Task: estimate the r2SCAN result for KPdHfF7 [Pnna].
Answer: electron band mass 50.00 m_e

Q: What does r2SCAN give for GdWO4I [C2/m]?
A: The electron band mass is 4.60 m_e.

Task: estimate the r²SCAN+rVV10 result for ordered InAs0.5P0.5 [P-4m2].
Answer: electron band mass 0.05 m_e

Task: estimate the r2SCAN result for Na3LuSi2O7 [P63/m].
Answer: electron band mass 0.52 m_e

Q: What does r²SCAN+rVV10 give for C19H12ClN3O [P-1]?
A: The electron band mass is 6.20 m_e.

Task: estimate the r²SCAN+U+rVV10 result for Cs2KFeCl6 [Fm-3m].
Answer: electron band mass 29.00 m_e

Task: estimate the r²SCAN+U result for Fe6O7F5 [C2].
Answer: electron band mass 1.30 m_e

Task: estimate the r²SCAN+rVV10 result for CsAgTe2 [C2/m].
Answer: electron band mass 0.42 m_e

Task: estimate the r2SCAN result for KGaH4 [Pnma].
Answer: electron band mass 1.20 m_e

Q: What does r²SCAN+rVV10 give for Cs2HfBrCl5 [I4mm]?
A: The electron band mass is 2.10 m_e.

Task: estimate the r2SCAN result for K2Hg2(SO3)Cl4 [P21/m].
Answer: electron band mass 1.10 m_e

Q: What does r²SCAN+rVV10 give for Cs2TlHCl6 [I4mm]?
A: The electron band mass is 0.64 m_e.